Relaxed structures from a DFT study of interstitial Si in Ga3AlAs4 (P-43m)

They can include metastable forms and reference structures, such as a clean host or a free molecule. Learned potentials proposed many of the starting structures, and made any amorphous part.

A periodic cell (Al6As24Ga18Si, charge +2), relaxed in r2SCAN with forces of up to 0.12 eV/Å left:
49
Lattice="-5.6712 -5.6712 5.6712 -5.6712 5.6712 5.6712 -5.6712 0 -11.3425" pbc="T T T"
Ga -8.565 -0.19 -8.405
As -7.043 1.414 -7.11
As -9.945 -1.532 -7.001
Al -11.286 -0.001 -5.663
Al -5.579 -0.026 -5.696
Ga -8.475 2.842 -5.673
Ga -8.404 -2.86 -5.648
As -7.017 -1.404 -4.263
As -9.859 1.397 -4.254
As -9.837 -4.267 -4.226
As -12.721 -1.439 -4.236
As -12.709 4.216 -4.249
Si -12.789 -4.119 -4.135
Ga -2.817 -0.046 -2.863
Ga -14.156 0 -2.806
Ga -8.393 0.03 -2.84
Ga -11.262 2.815 -2.827
Ga -11.086 -2.716 -2.707
As -15.547 -1.434 -1.418
As -4.2 -1.44 -1.426
As -12.699 1.403 -1.431
As -6.993 1.436 -1.411
As -9.852 4.228 -1.424
As -9.764 -1.309 -1.319
Ga -8.412 -2.841 0.026
Al -16.942 -0.021 -0.019
Al -11.293 0.039 0.031
Al -5.594 -0.022 -0.032
Ga -8.438 2.828 -0.009
As -9.865 -4.253 1.395
As -12.707 -1.421 1.39
As -7.007 -1.399 1.422
As -9.86 1.447 1.411
As -4.18 1.419 1.423
As -7.026 4.248 1.405
Ga -5.629 -2.864 2.805
Ga -11.299 -2.847 2.791
Ga -8.433 0.037 2.796
Ga -11.284 2.835 2.826
Ga -5.629 2.848 2.845
Ga -14.097 -0.045 2.87
As -9.952 -1.319 4.149
As -7.055 -4.273 4.214
As -12.711 1.434 4.24
As -7.022 1.404 4.257
Ga -8.574 -2.736 5.479
Ga -8.464 2.816 5.647
Al -11.316 0.028 5.67
As -9.863 1.401 7.083

A periodic cell (Al6As24Ga18Si, charge +4), relaxed in r2SCAN with forces of up to 0.14 eV/Å left:
49
Lattice="-5.6712 -5.6712 5.6712 -5.6712 5.6712 5.6712 -5.6712 0 -11.3425" pbc="T T T"
Ga -8.43 0.051 -8.381
As -9.862 -1.423 -7.069
As -7.008 1.459 -7.051
Ga -8.436 -2.848 -5.693
Al -11.273 0.011 -5.651
Al -5.618 -0.01 -5.652
Ga -8.427 2.84 -5.613
As -9.858 -4.272 -4.258
As -7.068 -1.407 -4.267
As -9.854 1.414 -4.26
As -12.627 4.312 -4.298
As -12.673 -1.394 -4.209
Ga -2.781 -0.04 -2.967
Ga -11.287 -2.844 -2.826
Ga -14.091 0.046 -2.826
Ga -8.467 -0.02 -2.826
Ga -11.166 2.754 -2.739
As -15.512 -1.384 -1.384
As -9.867 -1.436 -1.43
As -4.234 -1.432 -1.425
As -12.693 1.423 -1.409
As -7.063 1.428 -1.446
As -9.86 4.285 -1.404
Ga -8.476 -2.856 -0.027
Si -16.839 0.02 0.003
Al -11.272 -0.021 -0.01
Al -5.768 0.009 0.014
Al -2.856 0.034 -0.028
Ga -8.468 2.819 -0.021
As -9.877 -4.24 1.42
As -12.673 -1.42 1.42
As -7.092 -1.448 1.426
As -9.86 1.415 1.4
As -7.012 4.237 1.361
As -4.228 1.442 1.453
Ga -5.513 -2.727 2.727
Ga -11.422 2.723 2.713
Ga -11.293 -2.85 2.837
Ga -14.094 -0.051 2.828
Ga -8.481 -0.001 2.819
Ga -5.729 2.946 2.937
As -9.869 -1.426 4.227
As -7.016 1.368 4.228
As -6.948 -4.277 4.282
As -12.723 1.402 4.259
Al -11.265 0.004 5.637
Ga -8.434 2.738 5.629
Ga -8.44 -2.694 5.713
As -9.857 1.401 7.09

A periodic cell (Al6As24Ga18Si), relaxed in r2SCAN with forces of up to 0.11 eV/Å left:
49
Lattice="-5.6712 -5.6712 5.6712 -5.6712 5.6712 5.6712 -5.6712 0 -11.3425" pbc="T T T"
As -7.121 1.126 -7.054
Ga -8.388 2.826 -5.761
Al -5.59 -0.117 -5.653
Ga -8.517 -2.842 -5.609
As -9.733 -4.551 -4.316
As -4.208 1.371 -4.286
As -9.841 1.459 -4.313
As -7.061 -1.437 -4.222
Si -11.965 -4.051 -3.588
Ga -11.359 -1.97 -2.927
Ga -2.803 -0.053 -2.87
Ga -8.391 0.101 -2.876
Ga -11.31 2.81 -2.866
As -4.223 -1.439 -1.429
As -6.976 1.448 -1.437
As -12.749 1.46 -1.39
As -9.859 4.167 -1.422
As -9.772 -1.219 -1.344
Ga -8.476 -2.901 -0.049
Al -5.632 -0.028 -0.025
Al -11.305 0.083 0.042
Ga -8.439 2.781 0
As -12.61 -1.49 1.38
As -7.118 -1.412 1.367
As -4.219 1.329 1.436
As -7.041 4.257 1.352
As -9.883 1.441 1.458
Ga -5.623 2.843 2.726
Ga -5.77 -2.844 2.795
Ga -11.179 -2.826 2.854
Ga -14.03 -0.175 2.86
Ga -2.951 -0.214 2.882
Ga -8.507 -0.038 2.855
Ga -11.317 2.827 2.855
As -7.055 1.481 4.13
As -7.042 -4.34 4.211
As -12.704 1.361 4.226
As -9.76 -1.516 4.345
As -4.374 -1.538 4.322
Al -11.257 -0.045 5.621
Al -5.62 0.163 5.553
Ga -8.48 2.786 5.634
Al -5.631 5.557 5.622
Ga -8.201 -3.008 5.92
As -7.259 -0.926 6.926
As -9.996 1.49 7.062
As -7.088 4.186 7.072
Ga -8.636 0.188 8.569
As -9.87 -1.477 9.849

A periodic cell (Al6As24Ga18Si, charge -2), relaxed in r2SCAN with forces of up to 0.14 eV/Å left:
49
Lattice="-5.6712 -5.6712 5.6712 -5.6712 5.6712 5.6712 -5.6712 0 -11.3425" pbc="T T T"
As -7.201 0.935 -7.045
Al -11.281 0.21 -5.664
Ga -8.553 -2.839 -5.587
Al -5.636 -0.165 -5.604
As -9.758 1.611 -4.396
As -9.81 -4.585 -4.338
As -4.277 1.417 -4.279
As -7.128 -1.434 -4.158
Si -11.796 -3.866 -3.31
Ga -2.875 -0.011 -2.859
Ga -8.471 0.197 -2.897
Ga -11.319 2.737 -2.888
Ga -5.712 -2.831 -2.766
Ga -11.751 -1.735 -2.437
As -4.28 -1.406 -1.411
As -12.809 1.458 -1.382
As -6.99 1.487 -1.424
As -9.914 4.15 -1.398
As -9.739 -1.105 -1.307
Ga -13.422 -2.374 -0.72
Ga -8.528 -2.819 -0.022
Al -5.675 0.008 0.002
Ga -8.461 2.807 0.025
Al -11.322 0.107 0.079
As -12.63 -1.432 1.44
As -7.162 -1.363 1.424
As -7.082 4.297 1.379
As -4.238 1.329 1.465
As -9.926 1.51 1.495
Ga -5.673 2.843 2.733
Ga -5.836 -2.824 2.849
Ga -11.195 -2.739 2.911
Ga -3.049 -0.297 2.878
Ga -14.107 -0.166 2.882
Ga -8.594 0.007 2.908
As -4.237 4.191 4.142
As -7.072 1.476 4.166
As -7.091 -4.352 4.254
As -12.791 1.387 4.264
As -9.762 -1.497 4.417
As -4.454 -1.542 4.39
Al -11.301 -0.017 5.611
Ga -8.509 2.815 5.623
Al -5.665 5.499 5.592
Ga -7.842 -3.27 6.337
As -7.284 -0.922 6.941
As -10.074 1.566 7.043
As -7.127 4.177 7.087
Ga -8.73 0.21 8.515

A periodic cell (Al6As24Ga18Si, charge -1, atomic moments summing to 0.5 μB), relaxed in r2SCAN with forces of up to 0.22 eV/Å left:
49
Lattice="-5.6712 -5.6712 5.6712 -5.6712 5.6712 5.6712 -5.6712 0 -11.3425" pbc="T T T"
As -7.063 -1.375 -9.949
As -7.11 1.428 -7.065
Ga -8.573 -2.695 -5.756
Al -5.723 -0.016 -5.655
Ga -8.498 2.853 -5.633
Si -10.615 -3.473 -4.711
As -4.224 1.332 -4.283
As -7.137 -1.416 -4.224
As -12.824 -1.301 -4.182
As -9.932 1.425 -4.248
Ga -2.83 -0.041 -2.872
Ga -11.353 2.839 -2.856
Ga -5.707 -2.845 -2.816
Ga -8.542 0.007 -2.809
Ga -5.539 2.692 -2.768
Ga -11.393 -2.707 -2.676
As -4.266 -1.424 -1.432
As -7.093 1.387 -1.388
As -12.781 1.481 -1.416
As -7.08 -4.253 -1.342
As -9.95 -1.331 -1.307
As -9.97 4.168 -1.314
Ga -8.532 -2.824 0.03
Al -5.673 -0.024 -0.003
Al -11.445 0.028 0.092
Ga -8.518 2.775 0.063
As -14.74 0.462 1.017
As -4.237 1.443 1.322
As -7.113 -1.398 1.43
As -7.071 4.209 1.424
As -12.606 -1.599 1.533
As -9.964 1.403 1.476
Ga -2.812 0.097 2.74
Ga -5.69 -2.787 2.847
Ga -5.635 2.781 2.803
Ga -8.529 0 2.863
Ga -14.004 -0.27 3.107
As -4.249 -1.257 4.127
As -7.123 -4.262 4.197
As -7.095 1.426 4.25
As -4.279 4.217 4.223
As -9.912 -1.419 4.28
Al -5.674 -5.639 5.623
Ga -8.446 -2.784 5.674
Al -11.329 -0.002 5.715
Al -5.688 0.01 5.681
Ga -8.497 2.859 5.67
As -9.956 1.48 7.098
Ga -8.579 0.08 8.536

A periodic cell (Al6As24Ga18Si, charge +1, atomic moments summing to 0.5 μB), relaxed in r2SCAN with forces of up to 0.22 eV/Å left:
49
Lattice="-5.6712 -5.6712 5.6712 -5.6712 5.6712 5.6712 -5.6712 0 -11.3425" pbc="T T T"
Ga -8.56 -0.212 -8.355
As -7.076 1.416 -7.09
As -9.959 -1.586 -6.966
As -9.986 4.334 -6.957
Al -5.596 -0.02 -5.704
Ga -8.517 2.848 -5.684
Ga -8.396 -2.886 -5.604
Al -11.307 -0.053 -5.639
Al -11.456 -5.514 -5.538
As -6.995 -1.415 -4.255
As -9.872 1.378 -4.254
As -9.822 -4.253 -4.176
As -12.745 4.2 -4.211
As -12.733 -1.415 -4.108
Ga -2.801 -0.094 -2.986
Ga -8.389 0.015 -2.856
Ga -11.273 2.806 -2.833
Ga -11.085 -2.764 -2.654
Ga -14.2 -0.001 -2.708
As -4.147 -1.441 -1.444
As -12.689 1.405 -1.4
As -6.967 1.415 -1.448
As -9.849 4.224 -1.431
As -9.744 -1.313 -1.312
Al -5.534 0.002 -0.055
Ga -8.425 2.795 -0.05
Ga -8.372 -2.826 0.014
Al -11.281 0.02 0.037
As -9.851 -4.255 1.35
As -12.717 -1.434 1.381
As -6.947 -1.385 1.396
As -9.846 1.444 1.402
As -6.994 4.187 1.351
As -4.177 1.427 1.498
Ga -11.291 -2.854 2.752
Ga -5.585 -2.882 2.757
Ga -8.392 0.042 2.763
Ga -11.26 2.834 2.838
Ga -14.083 -0.04 2.863
Ga -5.608 2.892 2.903
As -7.049 -4.33 4.03
As -9.938 -1.314 4.095
As -12.678 1.418 4.247
As -6.998 1.385 4.256
Ga -8.522 -2.806 5.271
Al -11.283 0.005 5.666
Ga -8.426 2.796 5.651
As -9.823 1.371 7.067
Si -7.394 -3.828 7.213

A periodic cell (Al6As24Ga18Si, charge +3, atomic moments summing to 0.5 μB), relaxed in r2SCAN with forces of up to 0.16 eV/Å left:
49
Lattice="-5.6712 -5.6712 5.6712 -5.6712 5.6712 5.6712 -5.6712 0 -11.3425" pbc="T T T"
Ga -8.423 0.059 -8.397
As -9.852 -1.406 -7.073
As -7.005 1.472 -7.045
Ga -8.438 -2.848 -5.692
Al -11.272 0.012 -5.657
Al -5.624 -0.011 -5.654
Ga -8.433 2.848 -5.606
As -9.869 -4.264 -4.258
As -7.05 -1.432 -4.264
As -9.835 1.391 -4.256
As -12.62 4.274 -4.261
As -12.68 -1.384 -4.212
Ga -2.79 -0.022 -2.944
Ga -11.285 -2.833 -2.832
Ga -14.106 0.038 -2.822
Ga -8.44 -0.029 -2.826
Ga -11.173 2.754 -2.767
As -4.263 -1.454 -1.453
As -15.529 -1.381 -1.37
As -9.862 -1.433 -1.432
As -12.695 1.422 -1.414
As -7.047 1.433 -1.444
As -9.869 4.266 -1.398
Ga -8.469 -2.858 -0.03
Si -16.877 0.021 0.013
Al -11.271 -0.013 -0.022
Al -5.737 0.007 0.015
Al -2.85 0.01 -0.012
Ga -8.461 2.822 -0.019
As -9.887 -4.233 1.412
As -7.079 -1.454 1.422
As -12.675 -1.403 1.417
As -9.847 1.394 1.388
As -7.023 4.257 1.368
As -4.244 1.474 1.47
Ga -11.379 2.715 2.727
Ga -11.293 -2.836 2.832
Ga -5.517 -2.744 2.755
Ga -14.12 -0.051 2.828
Ga -8.469 -0.011 2.82
Ga -5.716 2.955 2.926
As -9.876 -1.415 4.234
As -12.733 1.395 4.243
As -7.011 1.367 4.224
As -6.949 -4.248 4.263
Al -11.28 0.012 5.639
Ga -8.436 2.743 5.628
Ga -8.442 -2.711 5.707
As -9.861 1.396 7.085

A periodic cell (Al6As24Ga18Si, charge +2), relaxed in r2SCAN with forces of up to 0.17 eV/Å left:
49
Lattice="-5.6712 -5.6712 5.6712 -5.6712 5.6712 5.6712 -5.6712 0 -11.3425" pbc="T T T"
As -7.104 1.344 -7.085
Al -5.653 -0.029 -5.671
Ga -8.422 2.893 -5.74
Ga -8.571 -2.779 -5.622
As -9.894 -4.319 -4.279
As -7.047 -1.465 -4.261
As -9.883 1.441 -4.281
As -4.255 1.372 -4.246
Si -11.365 -0.053 -2.874
Ga -11.329 -2.984 -2.834
Ga -2.832 -0.053 -2.848
Ga -8.384 -0.017 -2.831
Ga -5.645 2.803 -2.841
Ga -11.333 2.944 -2.841
As -9.885 -1.48 -1.394
As -4.251 -1.437 -1.42
As -12.776 1.435 -1.401
As -7.055 1.421 -1.4
As -9.885 4.256 -1.406
Al -5.676 -0.047 -0.007
Ga -8.484 2.817 0
Ga -8.429 -2.96 0.059
Al -11.315 -0.005 0.072
As -7.089 -1.457 1.413
As -12.733 -1.433 1.428
As -1.44 -1.42 1.388
As -9.891 1.415 1.426
As -4.276 1.378 1.412
As -7.079 4.23 1.405
Ga -5.682 -2.872 2.815
Ga -14.145 -0.02 2.836
Ga -8.504 -0.048 2.82
Ga -2.853 -0.024 2.81
Ga -5.69 2.798 2.808
Ga -11.314 2.8 2.851
As -7.072 -4.303 4.221
As -9.915 -1.45 4.24
As -4.262 -1.441 4.224
As -12.724 1.374 4.243
As -7.113 1.405 4.224
As -4.288 4.208 4.249
Ga -8.583 -2.97 5.573
Al -5.671 0.003 5.572
Ga -8.509 2.818 5.645
Al -11.33 -0.048 5.664
Al -5.681 5.647 5.66
As -7.116 -1.484 7.042
As -9.938 1.419 7.046
Ga -8.629 -0.016 8.493

A periodic cell (Al6As24Ga18Si, charge +1, atomic moments summing to 0.5 μB), relaxed in r2SCAN with forces of up to 0.26 eV/Å left:
49
Lattice="-5.6712 -5.6712 5.6712 -5.6712 5.6712 5.6712 -5.6712 0 -11.3425" pbc="T T T"
Ga -8.441 0.005 -8.509
As -9.883 -1.387 -7.103
As -7.017 1.365 -7.05
Ga -8.519 -2.864 -5.71
Al -11.324 -0.027 -5.671
Ga -8.484 2.814 -5.718
Al -11.321 5.637 -5.678
Al -5.564 -0.065 -5.582
As -9.959 -4.24 -4.276
As -7.108 -1.474 -4.269
As -9.921 1.429 -4.304
As -12.76 -1.393 -4.232
Ga -8.528 -0.017 -2.931
Ga -11.363 2.797 -2.874
Ga -11.369 -2.848 -2.833
Ga -2.777 0.474 -2.798
As -7.02 1.337 -1.554
As -9.944 -1.368 -1.489
As -9.929 4.2 -1.467
As -7.224 -4.343 -1.368
As -4.275 -1.556 -1.405
As -12.78 1.409 -1.448
Ga -8.454 2.689 -0.181
Ga -8.504 -2.703 -0.078
Al -11.369 -0.004 -0.047
Al -5.633 0.014 -0.048
As -9.98 -3.987 1.352
As -12.815 -1.366 1.376
As -7.06 -1.381 1.377
As -9.936 1.391 1.392
As -4.203 1.392 1.393
As -7.056 4.121 1.398
Si -9.49 4.278 1.831
Ga -5.612 -2.759 2.797
Ga -11.41 -2.7 2.825
Ga -14.263 -0.018 2.788
Ga -8.51 -0.008 2.816
Ga -11.506 2.678 2.881
Ga -5.634 2.737 2.86
As -7.075 1.356 4.248
As -4.254 4.228 4.226
As -6.972 -4.1 4.344
As -9.949 -1.381 4.268
Ga -8.523 -2.765 5.707
Al -11.385 0.013 5.689
Ga -8.463 2.754 5.673
As -9.945 1.41 7.09
As -7.087 4.236 7.057
Ga -8.527 -0.002 8.505

A periodic cell (Al6As24Ga18Si, charge +1, atomic moments summing to 0.5 μB), relaxed in r2SCAN with forces of up to 0.35 eV/Å left:
49
Lattice="-5.6712 -5.6712 5.6712 -5.6712 5.6712 5.6712 -5.6712 0 -11.3425" pbc="T T T"
As -7.098 1.472 -7.15
As -9.888 -1.383 -7.065
Al -5.693 0.034 -5.77
Ga -8.481 -2.848 -5.728
Ga -8.502 2.9 -5.743
As -7.079 -1.4 -4.353
As -9.982 1.525 -4.363
As -9.919 -4.249 -4.325
As -4.362 1.338 -4.167
Ga -8.563 0.146 -3.009
Ga -11.351 -2.848 -2.944
Ga -11.358 2.878 -2.861
Ga -2.832 -0.02 -2.8
As -7.102 -4.241 -1.455
Si -7.381 -1.697 -1.455
As -9.917 -1.424 -1.519
As -12.72 1.41 -1.454
As -9.918 4.28 -1.454
As -4.247 -1.446 -1.407
As -7.118 1.448 -1.445
Al -5.77 -0.074 -0.013
Al -11.305 0.002 -0.035
Al -0.018 -0.004 -0.023
Ga -8.503 2.885 -0.03
Ga -8.552 -2.899 0.335
As -12.746 -1.393 1.379
As -1.433 -1.371 1.425
As -9.835 1.364 1.354
As -4.324 1.399 1.38
As -7.106 4.281 1.41
As -7.07 -1.411 1.636
Ga -11.222 2.809 2.69
Ga -14.202 0.016 2.764
Ga -2.87 0.043 2.808
Ga -5.676 2.852 2.809
Ga -11.375 -2.776 2.854
Ga -5.627 -2.848 2.95
Ga -8.51 0.036 2.941
As -7.122 -4.249 4.28
As -9.969 -1.382 4.285
As -7.091 1.482 4.274
Al -5.692 0.017 5.639
Ga -8.56 -2.837 5.682
Al -11.346 0.052 5.721
Ga -8.499 2.852 5.716
As -7.11 -1.399 7.048
As -9.926 1.455 7.12
Ga -8.499 0.015 8.482
As -9.937 -1.379 9.877

A periodic cell (Al6As24Ga18Si), relaxed in r2SCAN with forces of up to 0.15 eV/Å left:
49
Lattice="-5.6712 -5.6712 5.6712 -5.6712 5.6712 5.6712 -5.6712 0 -11.3425" pbc="T T T"
As -9.904 -1.482 -7.093
As -7.182 1.34 -7.104
Ga -8.533 -3.02 -5.758
Ga -8.489 2.923 -5.783
Al -11.317 -0.078 -5.667
Al -5.762 -0.046 -5.641
As -6.958 -1.803 -4.38
As -10.059 1.644 -4.392
As -9.939 -4.371 -4.298
As -4.346 1.285 -4.141
Ga -11.387 -3.002 -2.882
Ga -8.457 0.931 -2.83
Ga -11.428 2.945 -2.844
Ga -2.836 -0.023 -2.727
Si -7.754 -1.136 -2.255
As -4.229 -1.544 -1.457
As -12.706 1.346 -1.512
As -9.931 -1.711 -1.41
As -9.96 4.305 -1.414
As -6.951 1.923 -1.251
Al -6.033 -0.245 -0.401
Al -11.23 -0.038 -0.118
Ga -8.559 -3.052 0.121
Ga -8.558 3.043 0.136
As -4.427 1.273 1.247
As -12.704 -1.38 1.325
As -9.743 1.266 1.328
As -7.08 -1.557 1.396
As -1.491 -1.382 1.39
As -7.071 4.334 1.517
Ga -5.64 -2.906 2.828
Ga -11.22 -2.667 2.776
Ga -8.339 -0.06 2.822
Ga -14.138 -0.033 2.813
Ga -2.971 0.012 2.758
Ga -11.159 2.579 2.772
Ga -5.633 2.772 2.763
As -9.815 -1.358 4.246
As -7.092 -4.254 4.278
As -12.733 1.349 4.253
As -7.009 1.39 4.258
Al -5.697 5.604 5.617
Ga -8.563 -2.911 5.692
Al -11.319 -0.045 5.669
Ga -8.484 2.776 5.664
As -7.074 -1.511 7.071
As -9.892 1.372 7.067
Ga -8.46 -0.046 8.427
As -9.923 -1.404 9.822

A periodic cell (Al6As24Ga18Si), relaxed in r2SCAN with forces of up to 0.13 eV/Å left:
49
Lattice="-5.6712 -5.6712 5.6712 -5.6712 5.6712 5.6712 -5.6712 0 -11.3425" pbc="T T T"
As -7.024 1.351 -7.197
Ga -8.507 -2.699 -5.876
Ga -8.504 2.731 -5.844
Al -5.701 0.001 -5.629
As -9.944 -4.193 -4.568
As -12.692 -1.442 -4.293
As -7.129 -1.422 -4.265
As -9.88 1.412 -4.312
As -4.3 1.452 -4.22
Ga -11.288 2.88 -2.962
Ga -11.243 -2.88 -2.897
Ga -14.061 0.008 -2.86
Ga -8.494 0.016 -2.853
Ga -2.889 0.003 -2.831
Ga -5.717 2.868 -2.791
As -9.893 -1.408 -1.46
As -4.315 -1.443 -1.469
As -12.675 1.489 -1.514
As -7.111 1.424 -1.401
As -9.974 4.153 -1.273
As -6.942 -4.053 -0.938
Al -11.333 0.018 -0.056
Al -5.666 0.001 -0.028
Ga -8.497 2.767 0.105
Ga -8.575 -2.674 0.171
As -12.708 -1.597 1.182
As -4.244 1.444 1.347
As -7.084 -1.307 1.491
As -9.927 1.358 1.467
As -7.1 4.252 1.459
Si -13.394 0.68 1.557
Ga -2.801 0.029 2.701
Ga -5.666 -2.81 2.801
Ga -11.479 2.707 2.813
Ga -5.653 2.822 2.807
Ga -8.486 0.051 2.922
Ga -14.082 0.084 3.626
As -4.26 -1.3 4.119
As -7.114 -4.225 4.181
As -9.944 -1.374 4.277
As -7.069 1.47 4.285
Ga -8.497 -2.81 5.635
Al -5.651 0.017 5.641
Ga -8.524 2.882 5.636
Al -11.246 -0.011 5.844
As -7.051 4.293 6.985
As -9.825 1.448 7.147
As -9.87 -1.425 9.831
Al -11.352 -0.015 11.171

A periodic cell (Al6As24Ga18Si, charge -1, atomic moments summing to 0.4 μB), relaxed in r2SCAN with forces of up to 0.11 eV/Å left:
49
Lattice="-5.6712 -5.6712 5.6712 -5.6712 5.6712 5.6712 -5.6712 0 -11.3425" pbc="T T T"
As -7.088 1.35 -7.084
Ga -8.658 -3.006 -5.767
Al -11.315 -0.061 -5.695
Al -5.62 -0.036 -5.678
Ga -8.49 2.806 -5.699
Si -6.58 -2.322 -5.072
As -9.981 -4.377 -4.268
As -9.975 1.449 -4.287
As -6.611 -0.623 -3.455
Ga -2.828 0.007 -2.853
Ga -5.655 2.788 -2.859
Ga -11.343 -2.919 -2.848
Ga -11.361 2.815 -2.798
Ga -8.678 0.171 -2.7
As -12.809 1.268 -1.545
As -9.862 4.272 -1.461
As -9.949 -1.465 -1.431
As -4.177 -1.476 -1.417
As -7.122 1.537 -1.306
Al -5.641 -0.004 -0.074
Ga -8.433 -2.817 -0.049
Al -11.339 -0.003 -0.043
Ga -8.51 2.918 0.076
As -9.843 -4.217 1.346
As -12.706 -1.46 1.357
As -6.985 -1.458 1.354
As -9.815 1.309 1.404
As -4.234 1.383 1.386
As -7.05 4.287 1.447
Ga -5.63 -2.91 2.769
Ga -14.116 -0.056 2.764
Ga -8.406 -0.102 2.791
Ga -2.832 -0.046 2.809
Ga -11.246 2.726 2.819
Ga -5.663 2.785 2.813
As -7.059 -4.291 4.217
As -9.889 -1.457 4.21
As -4.27 -1.469 4.188
As -7.052 1.349 4.241
As -12.739 1.391 4.199
As -4.249 4.204 4.218
Ga -8.494 -2.896 5.615
Al -11.324 -0.036 5.612
Al -5.701 5.587 5.643
Ga -8.463 2.771 5.663
As -7.051 -1.53 7.016
As -9.891 1.329 7.038
As -7.094 4.189 7.085
Ga -8.485 -0.145 8.392

A periodic cell (Al6As24Ga18Si, charge -1, atomic moments summing to 0.4 μB), relaxed in r2SCAN with forces of up to 0.15 eV/Å left:
49
Lattice="-5.6712 -5.6712 5.6712 -5.6712 5.6712 5.6712 -5.6712 0 -11.3425" pbc="T T T"
As -7.159 0.988 -7.057
Ga -8.317 2.819 -5.835
Ga -8.535 -2.856 -5.604
Al -5.582 -0.161 -5.642
As -9.811 -4.555 -4.319
As -9.819 1.48 -4.338
As -7.073 -1.455 -4.218
Si -11.838 -3.82 -3.356
Ga -2.824 -0.047 -2.887
Ga -8.372 0.129 -2.891
Ga -11.315 2.809 -2.885
Ga -11.729 -1.673 -2.563
As -6.944 1.476 -1.461
As -4.231 -1.442 -1.444
As -9.694 -1.186 -1.368
As -12.762 1.458 -1.408
As -9.853 4.154 -1.436
Ga -8.47 -2.886 -0.064
Al -5.633 -0.023 -0.042
Al -11.28 0.056 -0.02
Ga -8.424 2.774 -0.01
As -12.614 -1.474 1.347
As -7.04 4.274 1.335
As -9.896 -4.285 1.367
As -7.129 -1.391 1.364
As -4.219 1.308 1.436
As -9.901 1.456 1.43
Ga -5.633 2.84 2.703
Ga -11.159 -2.76 2.846
Ga -5.799 -2.839 2.788
Ga -14.051 -0.173 2.83
Ga -3.004 -0.279 2.86
Ga -8.549 -0.017 2.852
Ga -11.325 2.814 2.851
As -7.04 1.474 4.12
As -7.04 -4.37 4.204
As -12.718 1.354 4.211
As -4.4 -1.57 4.334
As -9.722 -1.523 4.354
Al -11.24 -0.047 5.575
Al -5.606 0.147 5.575
Ga -8.476 2.781 5.612
Al -5.613 5.504 5.56
Ga -7.861 -3.294 6.251
As -7.341 -0.931 6.792
As -10.018 1.513 7.043
As -7.09 4.19 7.049
Ga -8.627 0.173 8.513
As -9.838 -1.504 9.804

A periodic cell (Al6As24Ga18Si, charge -2), relaxed in r2SCAN with forces of up to 0.32 eV/Å left:
49
Lattice="-5.6712 -5.6712 5.6712 -5.6712 5.6712 5.6712 -5.6712 0 -11.3425" pbc="T T T"
As -7.077 1.325 -7.106
Ga -8.548 -2.844 -5.698
Al -5.673 -0.05 -5.672
Ga -8.369 2.553 -5.434
As -7.129 -1.445 -4.264
As -9.966 -4.214 -4.222
As -10.003 1.29 -4.202
As -4.252 1.383 -4.244
Ga -2.767 -0.007 -2.888
Ga -11.386 2.859 -2.889
Ga -11.357 -2.822 -2.789
Ga -8.566 -0.089 -2.797
Ga -5.571 2.733 -2.663
As -4.281 -1.382 -1.544
As -12.823 1.456 -1.519
As -9.968 4.239 -1.476
As -7.136 -4.254 -1.41
As -7.136 1.336 -1.39
As -10.012 -1.419 -1.338
As -14.633 -1 -0.484
Al -16.916 -0.029 -0.076
Ga -8.627 2.775 -0.059
Ga -8.561 -2.847 0.008
Al -11.615 -0.091 -0.018
Al -5.694 -0.081 -0.026
As -10.063 1.34 1.348
As -4.231 1.313 1.326
As -7.169 4.141 1.324
As -7.133 -1.437 1.419
As -12.657 -1.59 1.638
Ga -5.699 2.652 2.726
Ga -5.688 -2.856 2.803
Ga -2.807 -0.073 2.765
Ga -14.184 -0.033 2.807
Ga -8.598 -0.021 2.798
Ga -11.375 2.794 2.809
As -4.275 -1.414 4.215
As -7.144 1.353 4.207
As -7.104 -4.224 4.272
As -9.936 -1.38 4.335
Ga -8.514 2.927 5.515
Al -5.733 -0.061 5.646
Ga -8.519 -2.817 5.655
Al -11.395 0.015 5.718
As -9.92 1.572 6.922
As -7.047 4.254 6.959
As -7.113 -1.449 7.106
Ga -8.608 0.025 8.344
Si -10.634 -0.951 9.092

A periodic cell (Al6As24Ga18Si, charge +1, atomic moments summing to 0.5 μB), relaxed in r2SCAN with forces of up to 0.21 eV/Å left:
49
Lattice="-5.6712 -5.6712 5.6712 -5.6712 5.6712 5.6712 -5.6712 0 -11.3425" pbc="T T T"
As -7.14 1.378 -7.121
Ga -8.492 2.891 -5.762
Ga -8.553 -2.948 -5.737
Al -5.718 -0.004 -5.676
As -10.041 1.553 -4.397
As -9.939 -4.339 -4.304
As -7.064 -1.591 -4.333
As -4.327 1.313 -4.166
Ga -11.379 -2.951 -2.921
Ga -8.561 0.494 -2.903
Ga -2.812 -0.038 -2.793
Ga -11.397 2.898 -2.849
Si -7.535 -1.423 -1.931
As -9.954 -1.574 -1.454
As -4.223 -1.498 -1.455
As -12.735 1.386 -1.478
As -7.028 1.678 -1.388
As -9.951 4.278 -1.425
Al -5.796 -0.107 -0.162
Al -11.297 -0.007 -0.073
Ga -8.514 2.954 0.035
Ga -8.571 -3 0.128
As -12.729 -1.403 1.349
As -9.784 1.302 1.317
As -4.335 1.338 1.315
As -7.085 -1.502 1.409
As -1.457 -1.405 1.382
As -7.067 4.29 1.435
Ga -11.165 2.659 2.734
Ga -5.652 -2.892 2.824
Ga -11.273 -2.719 2.794
Ga -14.171 -0.029 2.797
Ga -8.415 -0.047 2.83
Ga -2.904 -0.006 2.777
Ga -5.645 2.802 2.773
As -7.092 -4.266 4.25
As -4.249 -1.454 4.229
As -9.869 -1.385 4.244
As -12.754 1.381 4.221
As -7.049 1.408 4.223
Al -5.688 -0.059 5.627
Al -5.69 5.62 5.617
Ga -8.534 -2.885 5.66
Al -11.317 -0.015 5.66
Ga -8.487 2.784 5.66
As -7.092 -1.467 7.058
As -9.905 1.392 7.067
Ga -8.485 -0.024 8.451
As -9.924 -1.413 9.845
